Calculated properties

reaction Sc(Me-amd)Cp2* → Sc(CH3NC(CH3)NCH2)Cp2* + H* on Al/Sc-terminated Al3Sc(111) precovered with 6.9 CH3 per nm², 2.03 nm² cell, Me-amd: N,N'-dimethylacetamidinate; r2SCAN+rVV10//rev-vdW-DF2 (remark: the same calculation in rev-vdW-DF2 missed its lab check on clean surfaces' barriers); E_TS − E_IS, with the adsorbed reactant as initial state: 1.86 eV; transition-state energy relative to the gas-phase reactant: 1.14 eV
reaction Mo(CH2CHCH2)Cp(CO)2* → MoCp(CO)2* + CH2CHCH2* on Mo(321) precovered with 1.8 (Cp) per nm², simulation cell of 1.67 nm² in the surface plane; optB88-vdW//rev-vdW-DF2 (remark: the same calculation in rev-vdW-DF2 missed its lab check on clean surfaces' barriers; an adsorbate's ring lies on the surface, and has nearly left its metal; it may split as it lands; the barrier may be far too high, as the path may not begin at the reactant's lowest pose; DFT didn't follow the whole path); E_TS − E_IS, with the adsorbed reactant as initial state: 0.64 eV